{"compound": "ScSnTe", "space_group": "P4/nmm", "method": "PET-MAD-S 1.6 (machine-learned potential)", "C44 [GPa]": 31.34, "Poisson's ratio (Voigt–Reuss–Hill average)": 0.244, "longitudinal wave speed cL in a polycrystal [km/s]": 4.218, "transverse acoustic velocity vT in polycrystalline form [km/s]": 2.453, "Debye temperature (elastic) [K]": 276.5}
{"compound": "moissanite-6H (carborundum)", "system": "point defect Be_Si (site 3 of 3), 1 in 24", "method": "DFT (LDA)", "remark": "doubtful: it includes the strain energy of another functional's geometry", "ΔE_sub [eV]": 3.8}
{"compound": "Ti2NbP", "space_group": "Cmcm", "method": "r2SCAN+D3(BJ)", "volume per atom [Å^3/atom]": 15}
{"compound": "Sr4MgZn3", "space_group": "Pmm2", "system": "point defect Ca_Sr (next to 7 Zn), 1 in 16", "method": "DFT-r2SCAN", "density of states N(E) averaged over approximately EF ± 0.4 eV [states/eV per atom]": 0.841}
{"compound": "(001)-oriented Zr2BN surface", "space_group": "Cmcm", "system": "6.4 Å film", "method": "DFT-r2SCAN", "mean nearest-neighbour (NN) spacing [Å]": 2.066, "film thickness t from the outermost nuclear positions [Å]": 4.912, "shortest nearest-neighbor distance [Å]": 1.752}
{"compound": "CrPt5P", "space_group": "P4/mmm", "system": "point defect Co_Cr, 1 in 4", "method": "DFT-PBEsol", "ΔE_sub [eV]": 0.9}
{"compound": "Nb3WMn8", "space_group": "P3m1", "method": "WC", "density of states N(E) averaged over approximately EF ± 0.4 eV [states/eV per atom]": 1.435}
{"compound": "Sb2Te5", "system": "neutral Sb vacancy in a sheet, 35-atom cell", "method": "SOGGA", "E_vac − EF [eV]": 4.3}
{"compound": "Ta2W", "system": "(001)-oriented film, about 10 Å thick, with Nb for the outermost Ta", "method": "HSEsol", "E_vac − EF [eV]": 3.9}
{"compound": "Y2ScRh3", "space_group": "P4/mmm", "system": "point defect Mg_Sc, 1 in 4", "method": "DFT-PBEsol", "ΔE_sub [eV]": 0.9}
{"compound": "AuAg2In", "space_group": "P4/mmm", "method": "GAM", "density of states N(E) averaged over approximately EF ± 0.4 eV [states/eV per atom]": 0.308}
{"compound": "niobium diphosphide", "space_group": "C2/m", "method": "DFT-r2SCAN", "calculated bandgap [eV]": 0.0}
{"compound": "indium trichloride", "system": "point defect Ti_In in a sheet, 1 in 8", "method": "DFT-r2SCAN", "valence band maximum below the vacuum level [eV]": 5.9}
{"compound": "Sr2Ca2In2N", "space_group": "I41/amd", "method": "DFT-PBEsol", "C33 [GPa]": 68.68, "C44 [GPa]": 36.01, "Poisson's ratio (Voigt–Reuss–Hill average)": 0.200, "longitudinal wave speed cL in a polycrystal [km/s]": 4.345, "transverse acoustic velocity vT in polycrystalline form [km/s]": 2.662, "Debye temperature (elastic) [K]": 292.8}
{"compound": "(010)-oriented RbKSe5 surface", "space_group": "Cm", "system": "16.8 Å film", "method": "DFT-HSE06", "calculated bandgap [eV]": 1.7}
{"compound": "LaPO4", "space_group": "P6222", "system": "Ge substituting for P, 1 in 6", "method": "DFT-PBEsol", "net spin magnetisation per cell [Bohr magnetons]": 0.980, "largest single-site spin moment (m_max) [Bohr magnetons]": 0.106}
{"compound": "Pd14ZnAs", "space_group": "Amm2", "system": "neutral point defect Zn_Pd (site 1 of 7), 32-atom cell", "method": "DFT-PBEsol", "density of states N(E) averaged over approximately EF ± 0.4 eV [states/eV per atom]": 1.080}
{"compound": "SnGe5", "space_group": "Cmc21", "method": "DFT-HSE06", "remark": "doubtful: it includes the strain energy of another functional's geometry", "ΔEf [eV atom⁻¹]": 0.0}
{"compound": "Ba2Zn4In3Sn", "space_group": "P-4m2", "system": "Au substituting for Zn (site 2 of 3), 1 in 16", "method": "DFT-r2SCAN", "density of states N(E) averaged over approximately EF ± 0.4 eV [states/eV per atom]": 0.397}
{"compound": "Zn7S4Se3", "space_group": "R3", "method": "r2SCAN+SOC", "calculated largest Eg near the Fermi energy [eV]": 2.238, "calculated energy separation between the highest filled and lowest empty states [eV]": 2.238}
{"compound": "(001)-oriented Ni4Cu4Zn surface", "space_group": "I4/mmm", "system": "5.3 Å film", "method": "vdW-DF3-opt1", "E_vac − EF [eV]": 5.2}
{"compound": "(10-10)-oriented MgZr6Bi2 surface", "space_group": "P-62m", "system": "20.2 Å film", "method": "DFT-PBEsol", "E_vac − EF [eV]": 3.7}
{"compound": "(10-10)-oriented BaCa3Pd surface", "space_group": "P63/mmc", "system": "7.0 Å film", "method": "DFT-r2SCAN", "mean nearest-neighbour (NN) spacing [Å]": 3.084, "film thickness t from the outermost nuclear positions [Å]": 4.898, "shortest nearest-neighbor distance [Å]": 2.809}
{"compound": "(100)-oriented Mo2Sb3 surface", "space_group": "C2/m", "system": "17.8 Å film", "method": "MACE-MPA-0 (machine-learned potential)", "E_surf [J m⁻²]": 0.6}
{"compound": "Ca2MnO4", "space_group": "Pbam", "system": "(010) surface, 13.9 Å film", "method": "DFT-HSE06", "E_surf [J m⁻²]": 1.7}
{"compound": "RbCl3", "space_group": "P-1", "method": "PET-OMat-S (machine-learned potential)", "ΔEf [eV atom⁻¹]": -1.2}
{"compound": "MgZnIn", "system": "(11-20)-oriented film, about 9 Å thick, with Tl for the outermost In", "method": "WC", "E_vac − EF [eV]": 3.8}
{"compound": "Au3In5Sn", "system": "(010)-oriented film, about 14 Å thick ({110} on the underlying cubic axes), with Ag for the outermost In", "method": "DFT-r2SCAN", "E_vac − EF [eV]": 4.3}
{"compound": "CaCoNiGe2", "space_group": "I-4m2", "system": "point defect Ir_Co, 1 in 5", "method": "DFT-PBEsol", "a-axis lattice constant [Å]": 3.971, "unit cell dimension c [Å]": 10.18, "mean dopant–neighbour distance over the 4 closest atoms [Å]": 2.431, "ΔV_atom/V_atom [%]": 1.297}
{"compound": "Na2LiCoH6", "space_group": "P-3m1", "system": "neutral point defect Co_Li, 60-atom cell, from the pure elements", "method": "DFT-HSE06", "formation energy [eV]": 0.8}
{"compound": "(001)-oriented Rb2CdF4 surface", "space_group": "I4/mmm", "system": "13.8 Å film", "method": "sX-LDA", "calculated bandgap [eV]": 6.1}
{"compound": "Tl2HfSe3", "space_group": "P21/m", "system": "2D sheet, 2 layers", "method": "vdW-DF3-opt2", "calculated bandgap [eV]": 0.6}